ωB97M-V//r²SCAN+rVV10 predicts that the reaction Ga(tfac)2* + F* → Ga vacancy + GaF(tfac)2(g) (tfac = trifluoroacetylacetonate) at a top Ga atom (originally bonded to 3 F and 2 O) on fluorinated β-Ga2O3(010) with 11.6×10¹⁴ F/cm² (1.37 nm² cell) (remark: not checked against measurements; a state may be metastable; the surface is metastable, as it has a lower form) has a desorption energy of the etching product of 4.54 eV.

rev-vdW-DF2//r²SCAN+rVV10 gives the reaction HfCl4* → Hf vacancy + HfCl4(g) at a top Hf atom (originally bonded to 5 F and 1 O) on amorphous HfO2 (6.7 F nm⁻²) (1.19 nm² cell) (remark: not checked against measurements; a state may be metastable; one patch of a glass that a learned potential made; the surface is metastable, as it has a lower form) a desorption energy of the etching product of 3.26 eV.

RPBE//r²SCAN+rVV10 gives the reaction Hf(OCH3)* + 3 F* → Hf vacancy + HfF3(OCH3)(g) at a top Hf atom (originally bonded to 6 F) on HfF4(100) (1.52 nm² cell) (remark: not checked against measurements) a desorption energy of the etching product of 1.07 eV.

rev-vdW-DF2//r²SCAN+rVV10 gives the reaction Zr(hfac)* + 3 F* → ZrF3(hfac)(g) at the added Zr atom (originally bonded to 6 F) on β-ZrF4(100) decorated with a single ZrF4 unit (1.54 nm² cell) (remark: not checked against measurements) a desorption energy of the etching product of 1.73 eV.

HSE06-D3(BJ)//r²SCAN+rVV10 predicts that the reaction Mg(N2H4)* + 2 Cl* → Mg vacancy + MgCl2(N2H4)(g) at a top Mg atom (originally bonded to 5 Cl) on (10-14) MgCl2 surface (1.56 nm² cell) (remark: not checked against measurements) has a desorption energy of the etching product of 3.27 eV.

r²SCAN+rVV10 predicts that the reaction Al(NMe3)2* + 3 F* → Al vacancy + AlF3(NMe3)2(g) at a top Al atom (originally bonded to 5 F) on α-AlF3(01-12), 5c site (1.92 nm² cell) (remark: not checked against measurements; a state may be metastable) has a desorption energy of the etching product of 3.05 eV.

rev-vdW-DF2//r²SCAN+rVV10 predicts that the reaction Al(OH)3* → Al vacancy + Al(OH)3(g) at a top Al atom (originally bonded to 3 O and 3 F) on fluorinated α-Al2O3(0001), with 15.3 F per nm² (1.37 nm² cell) (remark: not checked against measurements) has a desorption energy of the etching product of 4.55 eV.

HSE06-D3(BJ)//r²SCAN+rVV10 predicts that the reaction Zr(hfac)* + 3 F* → Zr vacancy + ZrF3(hfac)(g) at a top Zr atom (originally bonded to already come out onto the surface, 6.4 Å from its site, and has 6 F) on fluorinated monoclinic ZrO2(-111), with 18.0 F per nm² (in a rebuilt form of the surface, 1.33 nm² cell) (remark: not checked against measurements; the surface has many rebuilt forms, and lower ones may exist; the surface is metastable, as it has a lower form) has a desorption energy of the etching product of 2.74 eV.

rev-vdW-DF2//r²SCAN+rVV10 predicts that the reaction Zr(C2H5)3* + F* → Zr vacancy + ZrF(C2H5)3(g) at a top Zr atom (originally bonded to 6 F) on ZrF4 (β polymorph), (100) surface (1.54 nm² cell) (remark: not checked against measurements) has a desorption energy of the etching product of 1.81 eV.

RPBE//r²SCAN+rVV10 gives the reaction HfBr3* + F* → Hf vacancy + HfFBr3(g) at a top Hf atom (originally bonded to already come out onto the surface, 6.3 Å from its site, and has 6 F) on fluorinated m-HfO2(-111) with 18.3 F/nm² (in a rebuilt form of the surface, 1.31 nm² cell) (remark: not checked against measurements; the surface has many rebuilt forms, and lower ones may exist; the surface is metastable, as it has a lower form) a desorption energy of the etching product of 0.99 eV.

rev-vdW-DF2//r²SCAN+rVV10 gives the reaction Mg(NH3)* + 2 F* → Mg vacancy + MgF2(NH3)(g) at a top Mg atom (originally bonded to 5 F) on (110) MgF2 surface (1.58 nm² cell) (remark: not checked against measurements) a desorption energy of the etching product of 5.54 eV.

RPBE//r²SCAN+rVV10 predicts that the reaction In(hfac)3* + 3 H* (on O) → In vacancy holding 3 H + In(hfac)3(g) at a top In atom (originally bonded to 5 O) on (111)-oriented bixbyite In2O3 with a clean surface (1.78 nm² cell) (remark: not checked against measurements; a state may be metastable; crowded by its periodic images) has a desorption energy of the etching product of -0.97 eV.

RPBE//r²SCAN+rVV10 predicts that the reaction In(CO)* + 3 F* → In vacancy + InF3(CO)(g) at a top In atom (originally bonded to 6 F) on (01-12) InF3 surface (1.17 nm² cell) (remark: not checked against measurements) has a desorption energy of the etching product of 2.96 eV.

r²SCAN+rVV10 gives the reaction Ni(hfac)* + Cl* → NiCl(hfac)(g) at the added Ni atom (originally bonded to 4 Cl) on NiCl2(10-14) with one added NiCl2 unit (1.44 nm² cell) (remark: not checked against measurements) a desorption energy of the etching product of 1.93 eV.

rev-vdW-DF2//r²SCAN+rVV10 gives the reaction Zn(hfac)2* → Zn vacancy + Zn(hfac)2(g) at a top Zn atom (originally bonded to 5 F) on (110) ZnF2 surface (1.65 nm² cell) (remark: not checked against measurements; a state may be metastable; a structure isn't fully relaxed) a desorption energy of the etching product of 1.59 eV.

r²SCAN+rVV10 predicts that the reaction Cu(HCOO)* → Cu(HCOO)(g) at the added Cu atom (originally bonded to 3 Cu) on Cu(111) with an adatom (1.37 nm² cell) (remark: not checked against measurements) has a desorption energy of the etching product of 3.41 eV.

RPBE//r²SCAN+rVV10 gives the reaction Ti* + 4 F* → Ti vacancy + TiF4(g) at a top Ti atom (originally bonded to 4 O and 2 F) on fluorinated anatase TiO2(101), with 10.3 F per nm² (1.16 nm² cell) (remark: not checked against measurements) a desorption energy of the etching product of 1.17 eV.

r²SCAN+rVV10 predicts that the reaction Y(NMe2)* + 2 F* → Y vacancy + YF2(NMe2)(g) at a top Y atom (originally bonded to 8 F) on (010) YF3 surface (1.66 nm² cell) (remark: not checked against measurements) has a desorption energy of the etching product of 6.51 eV.

rev-vdW-DF2//r²SCAN+rVV10 gives the reaction La(HCOO)* + 2 F* → La vacancy + LaF2(HCOO)(g) at a top La atom (originally bonded to 9 F) on (0001) LaF3 surface (1.33 nm² cell) (remark: not checked against measurements) a desorption energy of the etching product of 5.14 eV.